Simulation summary

According to GGA-PBEsol, Ge3Si [P-4m2] (at 2 GPa) has a hole effective mass (harmonic mean over directions) of 0.101 m_e.
According to HSE, SiPt [Pm-3m] has a density of states N(E) averaged over approximately EF ± 0.4 eV of 0.292 states/eV per atom.